the study of adsorption in HSE06+D4 (starting from r²SCAN's structures) gives the (001) face of BaCdO2 [#62] a F adsorption energy (HSE06+D4) of 0.448 eV.
r²SCAN+rVV10 gives Cd3STe2 [#44] a calculated E_gap of 1.0 eV.